Crystal & Symmetry & Theory & Static dielectric constant & expt. \\
\hline
Zn2SnSiAs4 & I-4 & DFT (r2SCAN) & 14 & - \\
cubic ruthenium hafnium silicide (Ru2HfSi) & Fm-3m, No. 225 & DFT (r2SCAN) & 54 & - \\
MgGaVO4 & P4122 & r2SCAN+U and HSE06 & 10 & - \\
cubic cesium hexachloroplumbate(IV) & Fm-3m, No. 225 & r2SCAN and r2SCAN+rVV10 & 6 & - \\
monoclinic Ag2SrGeSe2S2 & C2, No. 5 & DFT (r2SCAN) & 14 & - \\
CaFe2O4-type calcium gallate & - & DFT (r2SCAN) & 14 & CaGa2O4 (phase not stated): static permittivity = 10.6 (ceramic, at microwave frequency, sintered at 1275 C) \\
hexagonal sodium barium palladium hydride (NaBaPdH3) & P63/mmc, No. 194 & DFT (r2SCAN) & 14 & - \\
monoclinic strontium calcium selenide (SrCa5Se6) & C2/m, No. 12 & r2SCAN and r2SCAN+rVV10 & 11 & - \\
arsenopyrite-type RhP2 & P21/c & DFT (r2SCAN) & 25 & - \\
BaLu2O4 & Pnma & DFT (r2SCAN) & 17 & - \\
rhombohedral TbH2Br & R-3m, No. 166 & r2SCAN and r2SCAN+rVV10 & 10 & - \\
K2Sn2S5 & C2/c & r2SCAN and r2SCAN+rVV10 & 10 & - \\